Calculated properties

formula & system & functional & remark & result \\
\hline
GaN (P63mc) with Sc on 6.25% of the Ga sites (2.7×10²¹ cm⁻³) & periodic array of neutral dopants, at the undoped r2SCAN lattice, no spin-orbit coupling & TASK on r2SCAN geometries & not checked against measurements & VBM shift upon doping, with host-core alignment -0.099 eV; spectral weight retained by the valence band edge 91 %; VBM weight on Sc 1.0 %; CBM shift upon doping, with host-core alignment 0.115 eV; spectral weight retained by the conduction band edge 96 %; proportion of the CBM wavefunction residing on Sc 0.6 % \\
cubic SrTiO₃ (Pm-3m) doped with Ce on 6.25% of the Ti sites (1.0×10²¹ cm⁻³) & non-SOC calculation, ordered array of neutral impurities, host at its undoped r2SCAN lattice constants & DFT (r2SCAN) & not checked against measurements; forms that distort the whole host were lower & VBM shift upon doping, with host-core alignment -0.037 eV; spectral weight retained by the valence band edge 99 %; VBM weight on Ce 0.0 %; CBM shift upon doping, with host-core alignment 0.057 eV; spectral weight retained by the conduction band edge 77 %; proportion of the CBM wavefunction residing on Ce 0.2 % \\
SnO2 (P42/mnm) with I on 3.12% of the O sites (1.7×10²¹ cm⁻³) & periodic array of neutral dopants, at the undoped r2SCAN lattice, site symmetry m, no spin-orbit coupling & HSE06 on r2SCAN geometries & not checked against measurements; the host is distorted throughout the cell; another form is close in energy, and other methods may prefer it & VBM shift upon doping, with host-core alignment -0.201 eV; spectral weight retained by the valence band edge 72 %; VBM weight on I 2.8 %; CBM shift upon doping, with host-core alignment -0.112 eV; spectral weight retained by the conduction band edge 93 %; proportion of the CBM wavefunction residing on I 3.1 % \\
GaN:Cl (P63mc, [Cl] = 2.7×10²¹ cm⁻³, 6.25% of N sites) & non-SOC calculation, ordered array of neutral impurities, host at its undoped r2SCAN lattice constants & TASK on r2SCAN geometries & not checked against measurements; the structure may be peculiar to so small a cell & VBM shift upon doping, with host-core alignment -0.172 eV; spectral weight retained by the valence band edge 93 %; VBM weight on Cl 1.9 % \\